Task: estimate the DFT-r2SCAN result for bismuth trioxide (space group R3, No. 146).
Answer: volumetric mass density 8.08 g/cm^3, decomposition energy (negative if stable) 78 meV per atom and E_coh per atom 3.82 eV/atom
As measured, Bi2O3 (P21/c) has a cohesive energy of 1735.6 kJ/mol (298 K, enthalpy of atomisation at 298.15 K). As measured, Bi2O3 (α (bismite), P21/c) has a density of 9.371 g/cm³ (298 K, X-ray density).

Q: What does r2SCAN+U give for NiPdF4 (space group P2/c)?
A: The volumetric mass density is 5.41 g/cm^3 and the decomposition energy (negative if stable) is 21 meV per atom.

Q: What does DFT-r2SCAN give for Mn3Co2Ge5 (space group P21/m, No. 11)?
A: The volumetric mass density is 6.71 g/cm^3, the decomposition energy (negative if stable) is 86 meV per atom, the E_coh per atom is 3.94 eV/atom and the D(E_F) is 0.27 per eV per atom.

Task: estimate the DFT-r2SCAN result for Ca2WAl (space group P4/nmm, No. 129).
Answer: volumetric mass density 4.77 g/cm^3, decomposition energy (negative if stable) 346 meV per atom, E_coh per atom 3.75 eV/atom and D(E_F) 0.59 per eV per atom

Task: estimate the DFT-r2SCAN result for Zn2Ga2O5 (space group C2/m, No. 12).
Answer: volumetric mass density 6.36 g/cm^3, decomposition energy (negative if stable) 87 meV per atom and E_coh per atom 4.38 eV/atom

Task: estimate the DFT-r2SCAN result for WRe3C4 (space group P-6m2, No. 187).
Answer: volumetric mass density 16.26 g/cm^3, decomposition energy (negative if stable) 225 meV per atom, E_coh per atom 7.50 eV/atom and D(E_F) 0.27 per eV per atom

Q: What does DFT-r2SCAN give for MnPdPt2 (space group P4/mmm)?
A: The volumetric mass density is 15.38 g/cm^3, the decomposition energy (negative if stable) is -1 meV per atom, the E_coh per atom is 5.14 eV/atom and the D(E_F) is 0.79 per eV per atom.

Task: estimate the r2SCAN+U+rVV10 result for GaSb3O6 (space group Cc, No. 9) (nonmagnetic calculation).
Answer: volumetric mass density 5.87 g/cm^3